hydroxylated α-cristobalite SiO$_2$(101) (4.9 single silanols/nm²), reaction O-H* + RuCp2 → O-Ru(C5H5)* + CpH (RuCp2 = bis(cyclopentadienyl)ruthenium), 1.63 nm² cell, gas at 10 Pa by transition-state theory on ωB97M-V//r2SCAN+rVV10 (remark: not checked against measurements) -> Arrhenius activation energy of the gaseous product's desorption step, 250 °C 1.51 eV, log10 of the first-order rate constant for desorption of the gaseous product in s⁻¹ at 250 °C 4.1
amorphous HfO2 with 6.7 F per nm², reaction [C4H9S]* + MoO2Cl2 → Cl* + [C4H9S]MoO2Cl at a full inhibitor layer of butanethiol (bound by BuSH + F* → C4H9S* + HF; 4.2 per nm²), 1.19 nm² cell, gas at 10 Pa by transition-state theory on r2SCAN+rVV10 (remark: not checked against measurements; one patch of a glass that a learned potential made; the slab has a lower form; with estimated vibrations) -> Arrhenius activation energy of the gaseous product's desorption step, 400 °C 1.05 eV, log₁₀ of the Arrhenius prefactor for desorption of the gaseous reaction product, in s⁻¹, at 400 °C 19.7, log10 of the first-order rate constant for desorption of the gaseous product in s⁻¹ at 400 °C 11.8